First-principles data

tetragonal iron aluminum silicide (Fe4AlSi3) (P4/mmm) | r²SCAN | Drude relaxation time at 300 K (r2SCAN, with any spin-orbit correction): 54.3 fs | ρ_ph(77 K) from Ziman's formula (r2SCAN, with any SOC correction): 0.26 μΩ cm | Drude plasma frequency from r2SCAN, SOC-corrected where applicable: 4.64 eV | (1/ρ)(dρ/dT) of the phonon-limited resistivity at 300 K in r2SCAN with any SOC correction: 0.443 % per K | resistivity along the most resistive direction divided by that along the least resistive (r²SCAN, any spin-orbit correction included): 1.12 | electrical resistivity due to phonon scattering at 300 K in the direction of highest conductivity (r²SCAN plus any spin-orbit coupling correction): 4.04 μΩ cm